formula  symmetry  system  method  remark  result
amorphous phase of In-Ga-Zn-O with 3:2:1 cation stoichiometry  -  O atom (bonded to 2 In, 1 Ga and 1 Zn at 1.94 to 2.53 Å), pristine, quenched model 7  LAK on r²SCAN geometries  such values missed their lab check; a learned potential made the glass  quadrupole coupling C_Q of ¹⁷O 2.98 MHz
a-InZnO (In:Zn = 1:2)  -  O atom (bonded to 1 In and 3 Zn at 1.93 to 2.22 Å), pristine, quenched model 3  r²SCAN with semicore states  such values missed their lab check; a learned potential made the glass  quadrupole coupling C_Q of ¹⁷O -1.70 MHz
polar orthorhombic (Pca21) Hf0.5Zr0.5O2 with Sr on 3.12% of the cation sites and compensating vacancies on 1.56% of the O sites  -  film orientation (001), biaxial strain -2%, one Zr16Hf15SrO63 SQS, switching path: uniform, via Pbcm, oxygen through the cation planes  LDA  the same calculation in r2SCAN+rVV10 missed its lab check; real films switch at far lower fields  intrinsic coercive field from the path's steepest slope (forward) 19.4 MV/cm; intrinsic coercive field from the path's steepest slope (backward) 21.9 MV/cm
gaseous GeH3(OtBu)  -  name: (tert-butoxy)germane  G0W0@ωB97X-D3(BJ)//ωB97X-D3(BJ)  -  binding energy of occupied level 1 (counted from the highest, with levels of like energy grouped) 10.0 eV; binding energy of occupied level 2 (counted from the highest, with levels of like energy grouped) 10.6 eV; binding energy of occupied level 3 (counted from the highest, with levels of like energy grouped) 12.3 eV; binding energy of occupied level 4 (counted from the highest, with levels of like energy grouped) 12.7 eV; binding energy of occupied level 5 (counted from the highest, with levels of like energy grouped) 12.8 eV; binding energy of occupied level 6 (counted from the highest, with levels of like energy grouped) 13.2 eV
cyclo[C(CH3)CCCHCH(O)]* + * → cyclo[C(CH2)CCCHCH(O)]* + H* over Ir(100)  -  -  harmonic transition-state theory on r²SCAN+rVV10//rev-vdW-DF2  the same calculation in rev-vdW-DF2 missed its lab check on barriers  log10 of the forward rate constant in s⁻¹ (200 °C) 6.7; log10 of the forward rate constant in s⁻¹ (300 °C) 7.8; log10 of the forward rate constant in s⁻¹ (400 °C) 8.6; log10 of the backward rate constant in s⁻¹ (300 °C, per site at unit coverages) 5.6
aqueous [RuO2(C6H6O7)(H2O)]  -  trigonal bipyramidal, triplet, ligand bound by 1 alcohol O and 1 carboxyl O, protonated at carboxyl O ×2; ligand, in any protonation state: citrate  ωB97M-V/SMD//B3LYP-D4 with no outer waters  -  Wiberg bond order from Ru to the ligand's alcohol O 0.68; Wiberg bond order from Ru to the ligand's carboxyl O 0.46; Wiberg bond order from Ru to oxo 1.49; Wiberg bond order from Ru to water 0.28
an O vacancy near the interface of Al2SiO5 on GaN(0001)  -  2.4 Å into the amorphous Al2SiO5 from interface 1, the Ga face, (0001), of GaN against Al2SiO5, total charge +1, reaction: among the atoms of Si-H-Si, a step that breaks O-Al, O-Si, O-Al and Si-H and forms O-H, Al-O and Si-Si  r²SCAN + transition-state theory with a kT/h prefactor  one path at one site in one model; a more direct path may be much lower; not checked against measurements  log10 of the zero-point-corrected forward rate per second (at 125 °C) -21.2; log10 of the zero-point-corrected forward rate per second (at 400 °C) -7.0
Si dangling bond (backed by three O) with Sb in place of the Si near the interface of SiO2 on Si0.75Ge0.25(110) strained to Si  -  a-SiO2 side of interface 2, d = 4.3 Å  r²SCAN  one site in one model; shallow levels aren't counted  stable charge across the gap of Si0.75Ge0.25 0.00 e
Mn substituting for Al at the coincidence interface of Al-terminated θ-CuAl2(001) with two sheets of graphene  -  one solute atom per 1.08 nm², matched at 3:20 surface cells, rotated by 15°, graphene strained by 3.5% and -0.4%  r²SCAN+rVV10  not checked against measurements; an idealized interface, with no sites tried inside the graphene  free-surface segregation energy from a substitutional site in bulk CuAl2 (negative if bound) (solute on the CuAl2 fracture surface) 0.00 eV
wurtzite AlN co-doped with 25% Mg and 25% Hf on the cation sublattice, with the dopants forming complete columns along the c axis  -  supercell of Al24Mg12Hf12N48, σ_ij = 0 for all components  r²SCAN+rVV10  -  longitudinal sound speed along c at open circuit 6.93 km/s
theta-Al2O3  -  Ga_Al-N_O associate, lowest-energy structure taken separately for each charge  HSE06  not checked against measurements  change in formation energy at a hydrostatic volume change of -1.5% (charge -1, Fermi level at the valence band top) 116 meV; change in formation energy at a hydrostatic volume change of +1.5% (charge -1, Fermi level at the valence band top) -114 meV; change in formation energy at -2% biaxial strain in the (001) plane (charge -1, Fermi level at the valence band top) 254 meV; change in formation energy at +2% biaxial strain in the (001) plane (charge -1, Fermi level at the valence band top) -240 meV; change in formation energy at -1% strain under uniaxial stress along [100] (charge -1, Fermi level at the valence band top) 40 meV; change in formation energy at +1% strain under uniaxial stress along [100] (charge -1, Fermi level at the valence band top) -39 meV
near-interface Si dangling bond with two Si and one Ge back-bonds in the HfO2/SiO2/Si-strained Si0.75Ge0.25(001) stack  -  0.4 Å into the Si0.75Ge0.25 from interface 1, the upper (001) face of Si0.75Ge0.25 against SiO2, total charge 0, reaction: Si-H + HF → Si-F + H2  HSE06  one path at one site in one model; not checked against measurements  energy of the transition state relative to the neutral passivated site alone and HF in the gas 1.49 eV; energy of the final state relative to the neutral passivated site alone and HF in the gas -1.03 eV; reaction energy from separated reactants to separated products -0.81 eV
wurtzite Ga0.67Sc0.33N(0001) film sandwiched between C-terminated TiC(111) electrodes under short-circuit conditions  -  8 cation planes thick, ordered alloy with zigzag chains of the rarer cation, rock-salt TiC strained to fit the film, single domain, at the interface that the polarization points away from  r²SCAN+rVV10  not checked against measurements; the electrode is strained by up to 6.3%; an electrode reconstructed; an interface reacted  areal density of contacts from the film's N to the electrode's C 10.6 per nm²; shortest length of contacts from the film's N to the electrode's C 1.37 Å; mean length of contacts from the film's N to the electrode's C 1.41 Å; areal density of contacts from the film's Ga to the electrode's C 7.0 per nm²; shortest length of contacts from the film's Ga to the electrode's C 1.99 Å; mean length of contacts from the film's Ga to the electrode's C 2.01 Å
3C-SiC  F-43m  interstitial B, charge +3  PBEsol (partly with r²SCAN force constants) + T-matrix  not checked against measurements; the defect's scattering is probably a little low; a charged defect's resonance can depend on the cell's size  lowest resonant phonon-scattering frequency (sharp or broad, from the scattering phase shifts) 12 THz
a single Hf adatom on Ti(0001)  -  -  GGA-PBEsol  the program warned about an electronic state  distance to the nearest Ti atom (at its lowest site) 2.47 Å; height above the clean surface's outermost atom (at its lowest site) 1.92 Å; magnitude of its Hirshfeld spin moment (at its lowest site) 0.06 μB
gaseous GeCl3(OPh)  -  name: trichloro(phenoxy)germane  G0W0@ωB97X-D3(BJ)//ωB97X-D3(BJ)  not checked against measurements  binding energy of occupied level 20 (counted from the highest, with levels of like energy grouped) 20.1 eV; binding energy of occupied level 21 (counted from the highest, with levels of like energy grouped) 23.7 eV; binding energy of occupied level 22 (counted from the highest, with levels of like energy grouped) 25.4 eV; binding energy of occupied level 23 (counted from the highest, with levels of like energy grouped) 26.5 eV; binding energy of occupied level 24 (counted from the highest, with levels of like energy grouped) 26.6 eV; binding energy of occupied level 25 (counted from the highest, with levels of like energy grouped) 31.9 eV
Co  Fm-3m  S migration by the interstitial mechanism, ferromagnetic, at the highest saddle for diffusion in three dimensions, S next to 4 Co  RPBE  -  vibrational energy ħω of S in the fixed host (lower of two modes across the path) 46 meV; vibrational energy ħω of S in the fixed host (higher of two modes across the path) 63 meV
P21/c ZrO2 with 12.5% of the cations replaced by Ga, charge-balanced by O vacancies at 3.12% site concentration  -  -2% biaxial strain relative to the polar phase's (111) plane, lowest-energy orientation for this phase, one Zr28Ga4O62 SQS cell  HSE06 on r²SCAN+rVV10 geometries  not checked against measurements; the monoclinic phase is strongly distorted  computed band gap (counting any defect levels) 5.2 eV
otherwise clean GaSb(110) surface  -  reaction PH3(g) + Cl* → PH2* + HCl(g) (exchange with a surface group; the molecule's H atom bonds to the surface group's Cl atom, and the rest of the molecule stays on the surface) at a surface Ga atom, H on an adjacent Sb, 1.58 nm² surface cell  r²SCAN+rVV10  the saddle may be that of another motion  H-Cl distance at the transition state (a bond that the reaction forms) 1.32 Å; P-H distance at the transition state (a bond that the reaction breaks) 2.92 Å; Ga-Cl distance at the transition state (a bond that the reaction breaks) 2.72 Å; lower bound on the transition state's imaginary frequency 222 cm-1
monoclinic HfO2  P21/c  Ti_Hf-Li_i associate, μ_tot(q = +1) = 0 μB, μ_tot(q = 0) = 1 μB  r²SCAN  such values missed their lab check  emission width at 0 K (electron capture at charge +1) 0.53 eV
reaction AlI3* → AlI2* + I* on Al-terminated θ-CuAl2(001) precovered with 2.2 dmap per nm²  -  1.83 nm² cell, dmap: 1-dimethylamino-2-propoxide  harmonic transition-state theory on RPBE//rev-vdW-DF2  the surface itself rearranges; may be too fast, as any rise to the separated fragments isn't counted  log10 of the forward rate constant in s⁻¹ (200 °C) 11.5; log10 of the forward rate constant in s⁻¹ (300 °C) 11.7; log10 of the forward rate constant in s⁻¹ (400 °C) 11.9
gaseous MoO2(NEtMe)  -  name: (ethylmethylamido)dioxomolybdenum  CCSD(T)//ωB97X-D3(BJ)  not checked against measurements  vertical ionization energy 8.16 eV; adiabatic ionization energy 7.84 eV; vertical electron affinity 1.41 eV; adiabatic electron affinity 1.59 eV; anion vertical detachment energy 1.57 eV
bare β-Ga2O3(010)  -  reaction GaCl3(en)* + 3 H* (on O) → Ga vacancy holding 3 H + GaCl3(en)(g) (en = ethylenediamine) at a top Ga atom (originally bonded to 3 O), 1.37 nm² cell  HSE06-D3(BJ)//r²SCAN+rVV10  not checked against measurements; a state may be metastable; the surface is metastable, as it has a lower form  desorption energy of the etch product 4.16 eV
cubic GaP  -  Cu_Ga, charge 0, spin 1, about C3v symmetry, nucleus: P with 1 Cu at 2.31 Å and 3 Ga at 2.34 to 2.37 Å, 2.31 Å from the atom with the most spin, mean of 3 alike  HSE06  sensitive to the k-mesh; the isotropic part lacks core polarization  isotropic ³¹P hyperfine coupling a 95.3 MHz; axial ³¹P hyperfine coupling b (A∥ = a + 2b) 43.8 MHz